Ba3Y2O6 [Cmce, #64] | HSE06 hybrid DFT | theoretical band gap 4.03 eV
Ba5Bi6TeCl30 [C2, #5] | HSEsol | theoretical band gap 1.96 eV